Calculated properties

r2SCAN meta-GGA run on RhLa4H8 (space group Pm-3m, #221) finished: calculated band gap = 0.00 eV
r2SCAN meta-GGA run on Fe2Pb2O5 (space group Pbcn, #60) finished: calculated band gap = 2.23 eV
r2SCAN meta-GGA run on Ir4Si3 (space group Pnma) finished: calculated band gap = 0.00 eV
HSE06 hybrid DFT run on BaMn2N2 (space group Immm) finished: calculated band gap = 0.00 eV
HSE06 hybrid DFT run on CuCoF8 (space group C2/c) finished: calculated band gap = 1.72 eV
HSE06 hybrid DFT run on K8SrCaW4ReO20(AsO4) (space group R3) finished: calculated band gap = 4.10 eV
r2SCAN meta-GGA run on Ga2Ge3N4 (space group R-3m, #166) finished: calculated band gap = 0.00 eV
r²SCAN+rVV10 run on Sb3S4 (space group P2_1/m, #11) finished: calculated band gap = 0.00 eV
r2SCAN meta-GGA run on Au2Zn2O3 (space group P-1, #2) finished: calculated band gap = 0.79 eV
HSE06 hybrid DFT run on zinc-blende GeSi (space group F-43m) finished: calculated band gap = 1.10 eV [measured: Si0.5Ge0.5 (alloy, amorphous): optical gap = 1.45 eV (film, hydrogenated a-Si,Ge:H, about 50 at.% Ge, glow discharge, Tauc plot)]
r2SCAN meta-GGA run on MoZn3O6 (space group P-42_1m, #113) finished: calculated band gap = 1.31 eV
r²SCAN+rVV10 run on AlMoO7P (space group P2_1, #4) finished: calculated band gap = 3.83 eV